DFT results

chromium bromide (CrBr₃), freestanding sheet; PW91; ΔE_f -1.00 eV per atom
tungsten molybdenum silicide (WMoSi₄) (P2₁/m, no. 11), silicon-site aluminum (next to 2 Mo, 5 Si and 3 W), 1-in-16 replacement; DFT-PBEsol; unit-cell edge length a 4.539 Å; lattice parameter b 4.524 Å; unit-cell edge length c 7.844 Å; mean dopant–neighbour distance over the 10 closest atoms 2.634 Å; relative change in volume per atom 0.660 %
Bi, (112̄0)-oriented film, thickness ~12 Å, In replacing the outermost Bi atoms; DFT-PBEsol; work function φ 3.82 eV
tantalum tungsten nitride (TaW₅N₆) (P3m1, no. 156), nitrogen-site oxygen (site 1 of 6), doped with 5.56% oxygen; SCAN; D(E) averaged from about 0.4 eV below to about 0.4 eV above E_F 0.625 states/eV per atom
L10 AgAu (P4/mmm, no. 123); DFT-r2SCAN; calculated band gap 0.00 eV
strontium zirconium titanium oxide (Sr₂ZrTiO₆) (I4/m, no. 87), (100) slab, d_slab = 8.5 Å; DFT-PBE; ionization potential 5.95 eV
SnGeSi (C2/m), (110) surface, 7.9 Å film, hydrogen-capped; DFT-HSE06; ionization potential 5.33 eV
γ-InSe (R3m, no. 160), freestanding sheet, 2 monolayers; SevenNet-0+D3(BJ) (machine-learned potential); cleavage energy E_cl 0.29 J/m^2
cobalt nickel silicide (CoNiSi₄) (R3̄m, no. 166); DFT-PBE; unit-cell edge length a 3.804 Å; unit-cell edge length c 18.66 Å; D_calc 4.899 g cm⁻³; avg. NN distance r_NN 2.311 Å; minimum distance between any two atoms 2.295 Å
CrB-type NiZr (110), d_slab = 12.5 Å; DFT-PBE; work function φ 2.97 eV
Heusler Co₂FeGe (Fm3̄m, no. 225), cobalt-site manganese, 1-in-16 replacement; DFT-PBE; unit-cell edge length a 5.736 Å; mean dopant–neighbour distance over the 8 closest atoms 2.475 Å; relative change in volume per atom -0.103 %
antifluorite Na2S (Fm-3m), (110) surface, 11.6 Å film; HSE06@PBE; calculated direct gap E_g,dir 3.228 eV